First-principles data

compound, symmetry, method, remark, elastic modulus C44 [GPa], VRH Poisson's ratio, longitudinal wave speed cL in a polycrystal [km/s], polycrystalline transverse sound velocity [km/s], elastic Debye temperature θD [K]
Ti₃IrCo₂, P4/mmm, r2SCAN, doubtful, 96.21, 0.293, 5.832, 3.158, 436.6